Computed values

Within HSE06, a defect pair of a C interstitial and substitutional Si in diamond (C) (lowest-energy configuration for each charge state) is found to have a formation energy relative to the unstrained crystal at -1.5% hydrostatic volume strain, charge +1, Fermi energy at the valence band edge of 844 meV, a formation energy relative to the unstrained crystal at +1.5% hydrostatic volume strain, charge +1, Fermi energy at the valence band edge of -823 meV, a formation energy shift for q = +1 at E<sub>F</sub> = E<sub>V</sub> under -2% in-plane biaxial strain on (001), energetically preferred orientation of 1466 meV, a formation energy shift for q = +1 at E<sub>F</sub> = E<sub>V</sub> under +2% in-plane biaxial strain on (001), energetically preferred orientation of -2083 meV, a strain-induced shift in formation energy for the lowest-energy defect orientation, uniaxial stress along [110], -1% strain, q = +1, E<sub>F</sub> = E<sub>VBM</sub> of 327 meV and a strain-induced shift in formation energy for the lowest-energy defect orientation, uniaxial stress along [110], +1% strain, q = +1, E<sub>F</sub> = E<sub>VBM</sub> of -552 meV.
Within HSE06, a defect pair of Ti substituting for Hf and Ca substituting for Hf in monoclinic HfO<sub>2</sub> (lowest-energy configuration for each charge state) (remark: not checked against measurements) is found to have a formation energy relative to the unstrained crystal at -1.5% hydrostatic volume strain, charge -2, Fermi energy at the valence band edge of 115 meV, a formation energy relative to the unstrained crystal at +1.5% hydrostatic volume strain, charge -2, Fermi energy at the valence band edge of -98 meV, a formation energy at -2% (001) biaxial strain relative to the unstrained crystal, charge state -2, Fermi level at the valence band maximum of 211 meV, a formation energy at +2% (001) biaxial strain relative to the unstrained crystal, charge state -2, Fermi level at the valence band maximum of -184 meV, a ΔE^f (q = -2, E<sub>F</sub> = E<sub>v</sub>, σ ∥ [100], ε = -1%) of 104 meV and a ΔE^f (q = -2, E<sub>F</sub> = E<sub>v</sub>, σ ∥ [100], ε = +1%) of -105 meV.
A defect pair of a C interstitial and S substituting for C in 4H-SiC (lowest-energy configuration for each charge state) was studied in HSE06 (remark: not checked against measurements), where its formation energy relative to the unstrained crystal at -1.5% hydrostatic volume strain, charge +1, Fermi energy at the valence band edge equals 458 meV, its formation energy relative to the unstrained crystal at +1.5% hydrostatic volume strain, charge +1, Fermi energy at the valence band edge equals -447 meV, its formation energy at -2% (001) biaxial strain relative to the unstrained crystal, charge state +1, Fermi level at the valence band maximum equals 1496 meV, its formation energy at +2% (001) biaxial strain relative to the unstrained crystal, charge state +1, Fermi level at the valence band maximum equals -1312 meV, its strain-induced shift in formation energy for the lowest-energy defect orientation, uniaxial stress along [100], -1% strain, q = +1, E<sub>F</sub> = E<sub>VBM</sub> equals 185 meV and its strain-induced shift in formation energy for the lowest-energy defect orientation, uniaxial stress along [100], +1% strain, q = +1, E<sub>F</sub> = E<sub>VBM</sub> equals -355 meV.
A defect pair of Y substituting for Al and Hf substituting for Al in wurtzite AlN [P6<sub>3</sub>mc] (lowest-energy configuration for each charge state) was studied in HSE06 (remark: not checked against measurements), where its ΔE<sub>f</sub> (q = 0) at a hydrostatic volume change ΔV/V<sub>0</sub> = -1.5% equals 447 meV, its ΔE<sub>f</sub> (q = 0) at a hydrostatic volume change ΔV/V<sub>0</sub> = +1.5% equals -434 meV, its formation energy at -2% (001) biaxial strain relative to the unstrained crystal, q = 0 equals 929 meV, its formation energy at +2% (001) biaxial strain relative to the unstrained crystal, q = 0 equals -995 meV, its strain-induced shift in formation energy for the lowest-energy defect orientation, uniaxial stress along [100], -1% strain, q = 0 equals 154 meV and its strain-induced shift in formation energy for the lowest-energy defect orientation, uniaxial stress along [100], +1% strain, q = 0 equals -188 meV.